compound	symmetry	method	ρλ figure of merit along the worst transport axis [×10⁻¹⁶ Ω m²]
InAuZr$_2$	I4/mmm	r2SCAN meta-GGA	24.5